NiSi2 [Fm-3m], free-standing 0.63 nm diameter [110] nanowire, 9 atoms per repeat, as Ni3Si6 by r2SCAN (remark: this method missed its lab check on elements' work functions) → workfunction ϕ 4.92 eV